Computed values

- P at the Σ7 (321)[-111] symmetric tilt grain boundary in bcc W, 1.06 solute atoms per nm²: DFT (PBEsol) (remark: the same calculation in r2SCAN missed its lab check) lowest segregation energy E$_{seg}$,min with respect to the most stable solute site in bulk W (negative if bound) -2.24 eV